| crystal | case | theory | remark | effective coordination number in cation layer 1 (counted from the polarization's positive face) | effective coordination number in cation layer 2 (counted from the polarization's positive face) | effective coordination number in cation layer 3 (counted from the polarization's positive face) | effective coordination number in cation layer 4 (counted from the polarization's positive face) | effective coordination number in cation layer 5 (counted from the polarization's positive face) |
|---|---|---|---|---|---|---|---|---|
| polar o-HfO<sub>2</sub> (011) (bulk Pmn2_1, free-standing slab, 5 cation layers) | indexed on a 3.4 × 5.1 × 3.8 Å cell, with 4 H2O taken up on each face per 43 Å² cell, faces named by its polarization as cut | r2SCAN+rVV10 | not checked against measurements; the film left that phase as it relaxed, and what it became depends on the search | 6.7 | 6.7 | 6.7 | 6.7 | 6.6 |